DFT results

BaNd$_2$O$_5$Pd in P4/mbm, tetragonal / r2SCAN shifted to the HSE06 gap / refractive index extrapolated to infinite wavelength: 2.16 / high-frequency dielectric constant: 4.66 / n(589 nm): 2.22 / zero-frequency electronic birefringence Δn(0): 0.055 / double refraction for 589 nm light: 0.068 / V$_d$: 28
C$_{12}$H$_{16}$CaN$_{12}$O$_{16}$Rb$_2$ in C2/m, monoclinic / r2SCAN+rVV10 / theoretical density: 2.23 g/cm3
B$_2$OsY in Pnma, orthorhombic / r²SCAN / mean Y Bader volume: 13.0 Å³ / mean Os Bader volume: 18.7 Å³ / mean B Bader volume: 9.0 Å³
Ag$_2$BiZn in P4/mmm, tetragonal / r²SCAN / real part of the dielectric function at 633 nm: -16 / imaginary dielectric function ε$_2$(633 nm): 23
NbRu2Pd in P4/mmm / r²SCAN / shortest Nb–Ru bond length: 2.74 Å / shortest Ru–Pd bond length: 2.74 Å
Al$_2$InN$_3$ in Cc, monoclinic / r²SCAN / N 2p orbital occupancy per atom: 4.4 / DOS-weighted average of E − E$_{VBM}$ over occupied N 2p states: -2.23 eV
AgSeF5 in Cc / r²SCAN / m$_e$* at 7° from the ab-plane normal: 1.2 mₑ / electron effective mass along b: 1.5 mₑ / effective mass of electrons at an angle of 7° to the crystallographic a axis: 1.6 mₑ
FeAuTe4 in C2/m / r2SCAN+rVV10 / magnetisation μ$_{0M}$: 0.20 T / spin polarisation at the Fermi level: 13 %